DFT results

formula	symmetry	system	functional	remark	substitutional energy [eV]
K2Cd2STe2	C2/m, No. 12	Se substituting for S (Se_S), 1 in 4	HSE06	-	0.10
chalcopyrite zinc germanium phosphide	-	Cd substituting for Ge (Cd_Ge), 1 in 8	HSE06	doubtful: it includes the strain energy of another functional's geometry	2.19
tantalum phosphide	I41md, No. 109	Hf substituting for Ta (Hf_Ta), 1 in 18	r2SCAN+SOC	-	-0.38
SrPt4Ga2Al	R-3m	Ca substituting for Sr, 1 in 4	r2SCAN+SOC	doubtful: it includes the strain energy of another functional's geometry	0.04
L10 NiPt	P4/mmm, No. 123	Cr substituting for Ni (Cr_Ni), 1 in 16	MACE-MPA-0 (machine-learned potential)	-	-0.54
ScPtGe	Pnma	Pd substituting for Pt, 1 in 8	r²SCAN	-	0.59
ordered LaPd2Ge1.5Si0.5	P-4m2, No. 115	In substituting for Pd (In_Pd) (site 1 of 3), 1 in 16	r2SCAN+SOC	doubtful: it includes the strain energy of another functional's geometry	0.61
Hf6CoP2	P31m, No. 157	Nb substituting for Hf (Nb_Hf) (14-fold site), 1 in 18	PET-OMAD-S (machine-learned potential)	-	0.09
Y2Rh3Au	R-3m	Ni substituting for Au, 1 in 4	r²SCAN	-	0.17
hafnium disilicide	C2/c, No. 15	Sb substituting for Si (Sb_Si) (next to 4 Hf and 4 Si), 1 in 20	PET-OMat-S (machine-learned potential)	-	0.86
Al2MoO6	P42/mnm, No. 136	vanadium substituting for Mo, 1 in 4	rMS-RPBEl	-	0.32
C15 TiCo2	Fd-3m	Y substituting for Ti, 1 in 8	SOGGA	-	0.86